Simulation summary

DFT (r2SCAN) run on lithium cyanamide(100) (I4/mmm), thickness t = 7.3 Å finished: γ_surf = 0.4 J/m²
HSE12s run on Ti4AlSiN2(11-20) (P-6m2), thickness t = 5.9 Å (remark: doubtful: it includes the strain energy of another functional's geometry) finished: γ_surf = 2.3 J/m²
r2SCAN+D4+SOC run on MgCdTe2 (C2/m), (010) surface, 8.4 Å film (remark: doubtful: it includes the strain energy of another functional's geometry) finished: γ_surf = 0.5 J/m²
hybrid DFT (HSE06) run on CaBiS2Br(010) (C2/m), thickness t = 8.0 Å finished: γ_surf = 0.4 J/m²
DFT (PBEsol) run on Ti2VC3(100) (I4/mmm), thickness t = 4.5 Å finished: γ_surf = 3.8 J/m²
hybrid DFT (HSE06) run on Al5P2Sb3 (I-4m2), (100) surface, 6.2 Å film (remark: doubtful: it includes the strain energy of another functional's geometry) finished: γ_surf = 0.7 J/m²
DFT (r2SCAN) run on K2HfH6 (P-62m), (10-10) surface, 5.4 Å film finished: γ_surf = 0.5 J/m²
hybrid DFT (HSE06) run on Li3Ba2NbN4(001) (C2/c), thickness t = 4.8 Å finished: γ_surf = 0.8 J/m²
DFT (r2SCAN) run on europium hydride bromide(100) (P4/nmm), thickness t = 8.1 Å (remark: doubtful: it includes the strain energy of another functional's geometry) finished: γ_surf = 0.6 J/m²
r2SCAN+SOC run on rubidium(001) (I4/mmm), thickness t = 16.0 Å finished: γ_surf = 0.1 J/m²
hybrid DFT (HSE06) run on LuSeO3F(010) (P2_1/m), thickness t = 13.8 Å finished: γ_surf = 0.4 J/m²
DFT (PBEsol) run on Fe5PtPdNi3(110) (P4mm), thickness t = 3.7 Å finished: γ_surf = 2.5 J/m²